Calculated properties

Within DFT (r2SCAN), the Ga-Sn compound Ga<sub>3</sub>Sn (space group I4/mmm, no. 139) is found to have a volume-normalised absorption cross-section of a small spherical particle in water over 400–700 nm of 3.1 μm²/μm³ and a volume-normalised absorption cross-section of a small spherical particle in water over 700–1350 nm of 1.1 μm²/μm³.
LaAgZnAl (space group F-43m) was studied in DFT (r2SCAN), where its volume-normalised absorption cross-section of a small spherical particle in water over 400–700 nm equals 19 μm²/μm³ and its volume-normalised absorption cross-section of a small spherical particle in water over 700–1350 nm equals 3.7 μm²/μm³.
Within DFT (r2SCAN), Zr6Rh5Pt (space group Immm) is found to have a volume-normalised absorption cross-section of a small spherical particle in water over 400–700 nm of 19 μm²/μm³ and a volume-normalised absorption cross-section of a small spherical particle in water over 700–1350 nm of 5.1 μm²/μm³.
the Mg-Ga-Sn compound Mg<sub>8</sub>Ga<sub>3</sub>Sn<sub>2</sub> (space group Cmmm, no. 65) was studied in DFT (r2SCAN), where its volume-normalised absorption cross-section of a small spherical particle in water over 400–700 nm equals 9.1 μm²/μm³ and its volume-normalised absorption cross-section of a small spherical particle in water over 700–1350 nm equals 3.2 μm²/μm³.
Y3Cu4Ga4 (space group Immm) was studied in DFT (r2SCAN), where its volume-normalised absorption cross-section of a small spherical particle in water over 400–700 nm equals 20 μm²/μm³ and its volume-normalised absorption cross-section of a small spherical particle in water over 700–1350 nm equals 6.8 μm²/μm³.
Within DFT (r2SCAN), Sc<sub>8</sub>AsSe<sub>4</sub>S<sub>3</sub> (space group R-3m, no. 166) is found to have a volume-normalised absorption cross-section of a small spherical particle in water over 400–700 nm of 29 μm²/μm³ and a volume-normalised absorption cross-section of a small spherical particle in water over 700–1350 nm of 10 μm²/μm³.
Within DFT (r2SCAN), the Ca-Mg-Cu compound Ca<sub>3</sub>Mg<sub>7</sub>Cu<sub>2</sub> (space group R-3m, no. 166) is found to have a volume-normalised absorption cross-section of a small spherical particle in water over 400–700 nm of 30 μm²/μm³ and a volume-normalised absorption cross-section of a small spherical particle in water over 700–1350 nm of 2.1 μm²/μm³.
Within DFT (r2SCAN), Y<sub>2</sub>PdPt<sub>4</sub>Si<sub>3</sub> (yttrium palladium platinum silicide) (space group P-4m2, no. 115) is found to have a volume-normalised absorption cross-section of a small spherical particle in water over 400–700 nm of 22 μm²/μm³ and a volume-normalised absorption cross-section of a small spherical particle in water over 700–1350 nm of 6.3 μm²/μm³.
LuNi<sub>7</sub>O<sub>12</sub> (lutetium nickel oxide) (space group Im-3, no. 204) was studied in r2SCAN+U, where its volume-normalised absorption cross-section of a small spherical particle in water over 400–700 nm equals 22 μm²/μm³ and its volume-normalised absorption cross-section of a small spherical particle in water over 700–1350 nm equals 13 μm²/μm³.
Sc5Co4Si10 (space group P4/mbm) was studied in DFT (r2SCAN), where its volume-normalised absorption cross-section of a small spherical particle in water over 400–700 nm equals 14 μm²/μm³ and its volume-normalised absorption cross-section of a small spherical particle in water over 700–1350 nm equals 5.4 μm²/μm³.
AgAu<sub>4</sub>Zn<sub>2</sub>Si (silver gold zinc silicide) (space group R-3m, no. 166) was studied in DFT (r2SCAN), where its volume-normalised absorption cross-section of a small spherical particle in water over 400–700 nm equals 14 μm²/μm³ and its volume-normalised absorption cross-section of a small spherical particle in water over 700–1350 nm equals 2.3 μm²/μm³.
Within r2SCAN+rVV10, DyScSb (dysprosium scandium antimonide) (space group P4/nmm, no. 129) is found to have a volume-normalised absorption cross-section of a small spherical particle in water over 400–700 nm of 15 μm²/μm³ and a volume-normalised absorption cross-section of a small spherical particle in water over 700–1350 nm of 7.7 μm²/μm³.
Within DFT (r2SCAN), KPdBrF<sub>2</sub> (space group Cmcm, no. 63) is found to have a volume-normalised absorption cross-section of a small spherical particle in water over 400–700 nm of 58 μm²/μm³ and a volume-normalised absorption cross-section of a small spherical particle in water over 700–1350 nm of 5.6 μm²/μm³.
SrMg<sub>4</sub>Si<sub>2</sub> (strontium magnesium silicide) (space group P4<sub>2</sub>/mnm, no. 136) was studied in DFT (r2SCAN), where its volume-normalised absorption cross-section of a small spherical particle in water over 400–700 nm equals 13 μm²/μm³ and its volume-normalised absorption cross-section of a small spherical particle in water over 700–1350 nm equals 4.5 μm²/μm³.
Within DFT (r2SCAN), the Ni-Rh-Zn-Sn compound NiRhZnSn (space group F-43m, no. 216) is found to have a volume-normalised absorption cross-section of a small spherical particle in water over 400–700 nm of 22 μm²/μm³ and a volume-normalised absorption cross-section of a small spherical particle in water over 700–1350 nm of 9.1 μm²/μm³.
Pt7AlSi2 (space group I4/mmm) was studied in DFT (r2SCAN), where its volume-normalised absorption cross-section of a small spherical particle in water over 400–700 nm equals 13 μm²/μm³ and its volume-normalised absorption cross-section of a small spherical particle in water over 700–1350 nm equals 4.2 μm²/μm³.